* Nb2BAs (P63/mmc): DFT (r2SCAN) ρλ along the worst axis 28.7 ×10⁻¹⁶ Ω m²
* Ba2Pt3Zn6 (P-62m): DFT (r2SCAN) ρλ along the worst axis 18.1 ×10⁻¹⁶ Ω m²
* Y3Zn2Al3 (Cmcm): DFT (r2SCAN) ρλ along the worst axis 39.5 ×10⁻¹⁶ Ω m², current spin polarization 3 %
* Ti2Te3 (R-3c): r²SCAN+rVV10 ρλ along the worst axis 134 ×10⁻¹⁶ Ω m², current spin polarization 86 %
* orthorhombic Y3Ge5: DFT (r2SCAN) ρλ along the worst axis 60.1 ×10⁻¹⁶ Ω m²
* Zr5Pb3As (P63/mcm): DFT (r2SCAN) ρλ along the worst axis 33.1 ×10⁻¹⁶ Ω m²
* Ba2Pt4Zn5 (Fmmm): DFT (r2SCAN) ρλ along the worst axis 53.2 ×10⁻¹⁶ Ω m²
* La4IrSn2 (C2/m): DFT (r2SCAN) ρλ along the worst axis 30.7 ×10⁻¹⁶ Ω m²